1. InNi2Sb (space group Pmn2_1, orthorhombic), (100) facet, 7.7 Å film: DFT-PBE work function 4.25 eV